## Gd3ScO in Pm-3m
rMS-RPBEl results
remark: not the ground state
density of states within about 0.2 eV of the Fermi level: 0.915 states/eV per atom
spin polarisation near the Fermi level: -24.78 %
largest spin moment on one atom: 6.978 μB

## ordered LiAlSe0.5S1.5 in C2, #5
DFT (r2SCAN) results
formation energy: -1.43 eV/atom

## ZnCd6Se7 in R3m, #160
PET-OMat-S (machine-learned potential) results
elastic constant C44: 14.11 GPa
Poisson's ratio (Hill average): 0.340
longitudinal speed of sound in a polycrystal: 3.558 km/s
transverse speed of sound in a polycrystal: 1.751 km/s
elastic Debye temperature: 190.5 K

## CaMgSe2 in P4/mmm
B1WC results
calculated smallest direct gap: 2.307 eV

## Ni2NbTi3 in P4/mmm, #123
DFT-PBEsol results
density: 6.846 g/cm³
mean distance to the nearest neighbour: 2.624 Å
lattice constant a: 3.084 Å
lattice constant c: 9.024 Å
mean distance from the Ni site to its 14 nearest neighbours: 2.792 Å

## MoTiTaS6 in P3m1, #156
r2SCAN+D3(BJ) results
lowest optical phonon at the zone centre (negative if imaginary): 22.39 cm⁻¹

## Ag4PdCa in F-43m, #216, +1% (111) biaxial strain, out-of-plane dimension fixed
DFT (r2SCAN) results
calculated band gap: 0.00 eV

## CaNi4S8 in R-3m
DFT-PBEsol results
calculated band gap: 0.00 eV

## PbCa3F8 in Pm-3m, #221, (001) plane strained biaxially by +0.8%
DFT (r2SCAN) results
static dielectric constant: 10.5

## Ru2YbP2 in I4/mmm, #139
PET-OMat-S (machine-learned potential) results
formation energy: -1.01 eV/atom

## Ag2CsI3 in Immm, #71
MS1 results
hole mass (harmonic mean over directions): 0.685 m_e

## Ru2CaP2 in I4/mmm, #139
DFT-PBEsol results
lowest optical phonon at the zone centre (negative if imaginary): 163.7 cm⁻¹